Y₃Co₈Al (R3m) by r2SCAN => average volume of yttrium atoms by Bader partitioning 14.1 Å^3, average volume of cobalt atoms by Bader partitioning 15.2 Å^3, average volume of aluminum atoms by Bader partitioning 13.7 Å^3
PdAs2 (C2/c) by r2SCAN => average volume of palladium atoms by Bader partitioning 19.7 Å^3, average volume of arsenic atoms by Bader partitioning 20.0 Å^3
Nb₃Ru₄Ge (R-3m) by r2SCAN => average volume of niobium atoms by Bader partitioning 13.1 Å^3, average volume of ruthenium atoms by Bader partitioning 17.2 Å^3, average volume of germanium atoms by Bader partitioning 13.4 Å^3
CsMo₂O₂(PO₄)(P₂O₇) (P2/c) by r2SCAN+U => average volume of cesium atoms by Bader partitioning 39.9 Å^3, average volume of molybdenum atoms by Bader partitioning 9.8 Å^3, average volume of phosphorus atoms by Bader partitioning 2.8 Å^3, average volume of oxygen atoms by Bader partitioning 16.4 Å^3
Y₄C₂Te (R-3m) by r2SCAN+rVV10 => average volume of yttrium atoms by Bader partitioning 20.2 Å^3, average volume of carbon atoms by Bader partitioning 22.5 Å^3, average volume of tellurium atoms by Bader partitioning 34.4 Å^3
PdHfSe₂ (P2₁/c) by r2SCAN+rVV10 => average volume of palladium atoms by Bader partitioning 19.1 Å^3, average volume of hafnium atoms by Bader partitioning 13.3 Å^3, average volume of selenium atoms by Bader partitioning 30.2 Å^3
La₂BiSe (R-3m) by r2SCAN+rVV10 => average volume of lanthanum atoms by Bader partitioning 24.5 Å^3, average volume of bismuth atoms by Bader partitioning 44.6 Å^3, average volume of selenium atoms by Bader partitioning 34.9 Å^3
Cr2MnSnN (P4/mmm) by r2SCAN => average volume of chromium atoms by Bader partitioning 11.6 Å^3, average volume of manganese atoms by Bader partitioning 11.6 Å^3, average volume of tin atoms by Bader partitioning 24.1 Å^3, average volume of nitrogen atoms by Bader partitioning 10.6 Å^3
KTlTeO3 (P-3) by r2SCAN => average volume of potassium atoms by Bader partitioning 19.1 Å^3, average volume of thallium atoms by Bader partitioning 29.8 Å^3, average volume of tellurium atoms by Bader partitioning 22.7 Å^3, average volume of oxygen atoms by Bader partitioning 17.6 Å^3
La₃Cu₂Au₄ (C2/m) by r2SCAN => average volume of lanthanum atoms by Bader partitioning 21.9 Å^3, average volume of copper atoms by Bader partitioning 17.7 Å^3, average volume of gold atoms by Bader partitioning 26.9 Å^3
C₉H₆Cl₂N₂S (P2₁/c) by r2SCAN+rVV10 => average volume of carbon atoms by Bader partitioning 10.2 Å^3, average volume of hydrogen atoms by Bader partitioning 5.6 Å^3, average volume of nitrogen atoms by Bader partitioning 13.7 Å^3, average volume of sulfur atoms by Bader partitioning 24.6 Å^3, average volume of chlorine atoms by Bader partitioning 30.2 Å^3
Y₃Al₂Sn₂ (Immm) by r2SCAN => average volume of yttrium atoms by Bader partitioning 18.4 Å^3, average volume of aluminum atoms by Bader partitioning 19.4 Å^3, average volume of tin atoms by Bader partitioning 40.0 Å^3
Tb6Mn23 (Fm-3m) by r2SCAN => average volume of terbium atoms by Bader partitioning 20.3 Å^3, average volume of manganese atoms by Bader partitioning 17.2 Å^3
K3H2Br (P-3m1) by r2SCAN+rVV10 => average volume of potassium atoms by Bader partitioning 23.6 Å^3, average volume of hydrogen atoms by Bader partitioning 23.0 Å^3, average volume of bromine atoms by Bader partitioning 43.0 Å^3
YPd₂Sn₂ (I4/mmm) by r2SCAN => average volume of yttrium atoms by Bader partitioning 18.2 Å^3, average volume of palladium atoms by Bader partitioning 21.9 Å^3, average volume of tin atoms by Bader partitioning 23.8 Å^3
CeAg₂Sc₂S₆ (C2/m) by r2SCAN => average volume of silver atoms by Bader partitioning 19.4 Å^3, average volume of cerium atoms by Bader partitioning 17.8 Å^3, average volume of scandium atoms by Bader partitioning 10.2 Å^3, average volume of sulfur atoms by Bader partitioning 27.8 Å^3
Y₂TiMoO₈ (I-4) by r2SCAN => average volume of yttrium atoms by Bader partitioning 11.9 Å^3, average volume of titanium atoms by Bader partitioning 7.6 Å^3, average volume of molybdenum atoms by Bader partitioning 9.3 Å^3, average volume of oxygen atoms by Bader partitioning 13.1 Å^3
CaB₂S₄ (P2₁/c) by r2SCAN => average volume of calcium atoms by Bader partitioning 14.3 Å^3, average volume of boron atoms by Bader partitioning 3.6 Å^3, average volume of sulfur atoms by Bader partitioning 26.0 Å^3
BaSrAg₂In₂ (P-3m1) by r2SCAN => average volume of barium atoms by Bader partitioning 30.9 Å^3, average volume of strontium atoms by Bader partitioning 20.3 Å^3, average volume of silver atoms by Bader partitioning 31.8 Å^3, average volume of indium atoms by Bader partitioning 34.4 Å^3
Ba₄Ru₃NbO₁₂ (R-3m) by r2SCAN => average volume of barium atoms by Bader partitioning 21.9 Å^3, average volume of ruthenium atoms by Bader partitioning 10.6 Å^3, average volume of niobium atoms by Bader partitioning 9.0 Å^3, average volume of oxygen atoms by Bader partitioning 12.2 Å^3
mercury (Cmmm) by r2SCAN => average volume of mercury atoms by Bader partitioning 26.4 Å^3
La₂Pt₃Zn₄Ga (P-4m2) by r2SCAN => average volume of lanthanum atoms by Bader partitioning 21.4 Å^3, average volume of platinum atoms by Bader partitioning 25.2 Å^3, average volume of zinc atoms by Bader partitioning 14.3 Å^3, average volume of gallium atoms by Bader partitioning 17.4 Å^3
ZnV₂O₄ (I4₁/a) by r2SCAN+U => average volume of zinc atoms by Bader partitioning 10.7 Å^3, average volume of vanadium atoms by Bader partitioning 7.8 Å^3, average volume of oxygen atoms by Bader partitioning 12.0 Å^3
Na₂InAsTe₄ (P2/m) by r2SCAN+rVV10 => average volume of sodium atoms by Bader partitioning 10.2 Å^3, average volume of indium atoms by Bader partitioning 19.1 Å^3, average volume of arsenic atoms by Bader partitioning 20.2 Å^3, average volume of tellurium atoms by Bader partitioning 42.8 Å^3
Ag3ZnCl6 (Cmc21) by r2SCAN => average volume of silver atoms by Bader partitioning 19.5 Å^3, average volume of zinc atoms by Bader partitioning 12.8 Å^3, average volume of chlorine atoms by Bader partitioning 27.1 Å^3
V₅Ge₃C (P6₃/mcm) by r2SCAN => average volume of vanadium atoms by Bader partitioning 10.0 Å^3, average volume of germanium atoms by Bader partitioning 18.1 Å^3, average volume of carbon atoms by Bader partitioning 10.2 Å^3
Cu₃Au (P6₃/mmc) by r2SCAN => average volume of copper atoms by Bader partitioning 11.2 Å^3, average volume of gold atoms by Bader partitioning 18.3 Å^3
CrMnAs (P4/nmm) by r2SCAN => average volume of chromium atoms by Bader partitioning 12.2 Å^3, average volume of manganese atoms by Bader partitioning 13.2 Å^3, average volume of arsenic atoms by Bader partitioning 23.0 Å^3
TbPtAl (Pnma) by r2SCAN => average volume of terbium atoms by Bader partitioning 16.7 Å^3, average volume of platinum atoms by Bader partitioning 32.9 Å^3, average volume of aluminum atoms by Bader partitioning 9.4 Å^3
HgZn₂TeO₆ (C2/c) by r2SCAN => average volume of mercury atoms by Bader partitioning 21.7 Å^3, average volume of zinc atoms by Bader partitioning 11.7 Å^3, average volume of tellurium atoms by Bader partitioning 8.6 Å^3, average volume of oxygen atoms by Bader partitioning 14.4 Å^3
Ba3Ag2Sn3 (Cmcm) by r2SCAN => average volume of barium atoms by Bader partitioning 30.5 Å^3, average volume of silver atoms by Bader partitioning 29.7 Å^3, average volume of tin atoms by Bader partitioning 40.5 Å^3
YIrGa₃ (Pm-3m) by r2SCAN => average volume of yttrium atoms by Bader partitioning 14.6 Å^3, average volume of iridium atoms by Bader partitioning 22.5 Å^3, average volume of gallium atoms by Bader partitioning 16.6 Å^3